Hg4ZnCd5S6Te4 in Cm was studied in DFT (r2SCAN), where its heat of formation equals -0.49 eV atom⁻¹.
ZrAuCu2Ni2 in Imm2 was studied in SevenNet-0 (machine-learned potential), where its heat of formation equals -0.35 eV atom⁻¹.
Within vdW-DF2, Sc3Ru3Ge2Si in P-62m (remark: doubtful: it includes the strain energy of another functional's geometry) is found to have a heat of formation of -0.70 eV atom⁻¹.
Within revTPSS, BaAg2GeSe2S2 in Fmm2 (remark: doubtful: it includes the strain energy of another functional's geometry) is found to have a heat of formation of -0.73 eV atom⁻¹.